Calculated properties

hydroxylated monoclinic ZrO2(-111), with 4.5 bridging OH per nm², surface O atom (bonded to 2 Zr, and to C of the adsorbate; 0.6 Å below the adsorbate-free surface's top heavy atom) beside intact adsorbed CF3COOH, coverage 0.75 per nm² / r2SCAN+rVV10 (remark: at best metastable, as a reacted form is lower; a bond of the surface opens) / minimum O–Zr bond length 2.21 angstrom / maximum O–Zr bond length 2.24 angstrom / O–C bond length to the adsorbate 1.40 angstrom
hexagonal lanthanum sesquioxide (P-3m1, #164), vacancy–F complex (Va_O–F_O), charge -1, spin 1, on the O site with 6 La at a mean 2.73 Å and the O site with 4 La at a mean 2.39 Å, about Cs symmetry, nucleus: La with 6 O at 2.41 to 3.04 Å, with the most spin / DD-PBE0 on HSE06 geometries / Voronoi atomic spin population ρ 0.464 electrons
antiferroelectric lead(II) zirconate, Mn interstitial defect / r2SCAN with HSE06 band edges (remark: a lower state may be missing; less sure for a partly filled d or f shell; a charge may not be stable; the host's gap is unsure) / (-/4-) level relative to the valence band maximum 3.57 eV / (-/4-) level's depth below the conduction band minimum 0.28 eV
shorted metal-ferroelectric-metal structure of Pca2_1 Hf₀.₅Zr₀.₅O₂(001) with Ti-terminated TiN(111) as top and bottom electrodes, 8 cation planes thick, ordered alloy, rock-salt TiN strained to fit the film, abrupt single-domain model, polarization counted from cubic fluorite, with W in place of the metal of the electrode's first plane at its top interface, at the top electrode / PBEsol with a finer k-mesh on r2SCAN+rVV10 geometries (remark: the same calculation in r2SCAN+rVV10 missed its lab check; includes any change in the interface's bonding) / electron barrier change ΔΦn upon polarization switching (away from the electrode minus toward it) -0.25 eV
decomposition of surface-bound SiH₂ to surface-bound SiH and hydrogen adatom on Rh(100) / harmonic transition-state theory on optB88-vdW//rev-vdW-DF2 (remark: the same calculation in rev-vdW-DF2 missed its lab check on barriers; no saddle, as the path falls straight to the products; a reactant or product has no intact minimum) / log10 of the reverse reaction rate per site in s⁻¹ at unit coverages and 300 °C -0.2
an extra Sb atom in amorphous Ru37Ta37N26, relaxed from the largest voids, mean over sites / RPBE on r2SCAN geometries (remark: the same calculation in r2SCAN missed its lab check; a learned potential made the glass; single hops understate the barrier to diffusion) / minimum migration energy for one hop 2.76 eV / solution energy at the transition state of the lowest-barrier hop (bulk Sb reference) 3.74 eV
a 4-atom Re cluster on bare wurtzite ZnO(10-10), lowest form found, unreacted with the surface / rev-vdW-DF2 (remark: the same calculation in r2SCAN+rVV10 missed its lab check; rests on an intact structure that is metastable against reacting with the surface; a cluster reacted with the surface in this method) / Eb = [n E_adatom/slab − E_cluster/slab − (n − 1) E_slab]/n 3.26 eV / adatom detachment energy (one atom, final state an isolated adatom) 4.99 eV / energy per atom relative to the bulk metal 2.93 eV / mean adsorption energy per atom relative to free atoms (positive = exothermic) 5.15 eV / energy required to break up into separate 2- and 2-atom clusters on the surface 3.95 eV
amorphous Ga-Zn oxide (Ga:Zn = 1:5), Ga atom (bonded to 5 O; 3.37 Å from the defect) at interstitial H (charge -1; as H on metal; nearest metals Zn at 1.6 Å, Ga at 1.7 Å, Ga at 3.1 Å, Zn at 3.2 Å and Zn at 3.4 Å) / HSE06 on r2SCAN geometries (remark: such values missed their lab check; a learned potential made the glass; usually not the lowest form at this charge) / gallium-71 quadrupolar coupling C_Q -14.6 MHz